β-Si3N4 (P63/m), As on Si's site, charge -1, As relaxed off the site, like an interstitial beside a vacancy
functional: r²SCAN
distance r(As–N) to the nearest N (counting atoms neighbouring As or its initial position): 1.86 angstrom
longitudinal spring constant between arsenic and its nearest nitrogen atom among the neighbors of its relaxed and initial positions: 12.7 eV/Å²
length of each of the 2nd through 3rd shortest As–N contacts, counting neighbors of As and of its unrelaxed position: 1.91 angstrom
spring constant for stretching between arsenic and each of the 2nd through 3rd closest nitrogen atoms adjacent to it or to its initial position: 10.2 eV/Å²
arsenic–nitrogen separation for the 4th closest N in the combined coordination environment of As and its unrelaxed site: 3.32 angstrom
k<sub>stretch</sub>(As–N) for the 4th closest N to As among those adjacent to it or to its initial site: -0.8 eV/Å²

boron nitride (BN) (F-43m, No. 216), As<sub>i</sub>, net charge +3 e
functional: r²SCAN
As–N distance to the 3 nearest N neighbors: 1.79 angstrom
As–N stretching force constant for the 3 nearest N neighbors: 21.7 eV/Å²
As–N distance (4th nearest N atom): 1.87 angstrom
k<sub>stretch</sub>(As–N) for the 4th nearest N: 11.1 eV/Å²
distance between As and its nearest B neighbour: 1.99 angstrom
As–B stretching force constant for the nearest B atom: 12.6 eV/Å²